First-principles data

[DFT (r2SCAN)] Pt7Mg (space group Fm-3m, No. 225): Pt 5d contribution to N(EF) in states per eV per Pt atom = 1.21
[DFT (r2SCAN)] Ce8C3O4N (space group R-3m, No. 166): Ce 5d contribution to N(EF) in states per eV per Ce atom = 0.24, Ce 4f contribution to N(EF) in states per eV per Ce atom = 1.11, C 2p contribution to N(EF) in states per eV per C atom = 0.043, O 2p contribution to N(EF) in states per eV per O atom = 0.017, N 2p contribution to N(EF) in states per eV per N atom = 0.023